{"formula": "ordered Sn0.5Ge0.5O", "sg": "P4/nmm", "case": "+0.75% (001) biaxial strain", "xc": "rev-vdW-DF2", "strain normal to the (001) plane [%]": -0.430}